DFT results

According to HSE06, oxygen vacancy near the a-ZrO<sub>2</sub>/a-SiO<sub>2</sub> interface (1.4 Å into the amorphous SiO2 from interface 2, at a site bonded to 2 Si + 1 Zr) (remark: one site in one model; one charge is only metastable; not converged with the cell's size; this method missed its lab check; includes rebonding) has a vertical level above valence band of amorphous ZrO2 (charge -1 to 0) of 4.05 eV, a relaxation energy after the vertical transition (charge -1 to 0) of 1.12 eV and a mass-weighted displacement ΔQ between the charge states (0/-1) of 6.7 amu^½ Å.
At the HSE06 level, interstitial O atom in the vicinity of the a-ZrO<sub>2</sub>/a-Al<sub>2</sub>O<sub>3</sub> interface (5.5 Å into the amorphous Al2O3 from interface 1, bonded to 2 Al + 1 O at charge 0, bonded to 4 Al at charge -2) (remark: one site in one model; a metastable level; includes a wider rearrangement of the stack; this method missed its lab check; includes rebonding) shows a vertical level above valence band of amorphous ZrO2 (charge -1 to -2) of 3.96 eV, a relaxation energy after the vertical transition (charge -1 to -2) of 2.19 eV, a vertical level above valence band of amorphous ZrO2 (charge -2 to -1) of 0.27 eV, a relaxation energy after the vertical transition (charge -2 to -1) of 1.51 eV and a mass-weighted displacement ΔQ between the charge states (-1/-2) of 7.0 amu^½ Å.